DFT results

With detailed balance with unit sticking on RPBE//rev-vdW-DF2, we obtain for an AlBr$_3$ adsorbate on γ-phase TiAl(110) with Al termination (remark: the same calculation in rev-vdW-DF2 missed its lab check on binding energies) a log10 of the desorption rate constant in s⁻¹ (200 °C) of 4.2, a log10 of the desorption rate constant in s⁻¹ (300 °C) of 6.3 and a log10 of the desorption rate constant in s⁻¹ (400 °C) of 7.8.